1. an O vacancy near the interface of amorphous SiO2 on amorphous InGaZnO4, 3.1 Å into the amorphous InGaZnO4 from interface 2: TASK (remark: one site in one model; shallow levels aren't counted; a lower structure may be missing) lowest-formation-energy charge state with the Fermi level at the valence band edge of amorphous InGaZnO4 2 e, thermodynamically stable charge state for E_F at the a-InGaZnO4 CBM 0.00 e